First-principles data

When aqueous Zr–N bond cleavage by H2O in ZrF3-NH2 (oxidized Zr nitride surface cluster) (3 further explicit waters, in pure water, hydrolysis) is calculated with ωB97M-V/C-PCM//B3LYP-D4 (remark: this method missed its lab check; the metal has fewer neighbors than in many solids, so may react far more easily than its film; the metal may hold too few waters; ωB97M-V's barriers on metals are below measured ones), the Gibbs energy barrier at 25 °C (largest rise from the reactants or any minimum reached first) is 49.4 kJ/mol and the log10 of the Eyring rate per bond in s⁻¹ (25 °C, in pure water) is 4.1.

We ran LC-ωPBE-D3(BJ)/SMD//B3LYP-D4 on aqueous oxidation of an edge SiHF-Si linkage in an H-terminated 10-atom Si cluster that represents the (100) surface, by peracetic acid in the presence of HF (3 further explicit waters, etchant at 1 mol/L, its parts already together, an alternative to the lowest path found, one-step oxidation) (remark: this method missed its lab check) and found that its Gibbs energy barrier at 25 °C (largest rise from the reactants or any minimum reached first) is 92.4 kJ/mol.